Simulation summary

According to PBE+D3(BJ), NaI (P63/mmc) has an energy relative to the rocksalt structure of 84.42 meV/atom.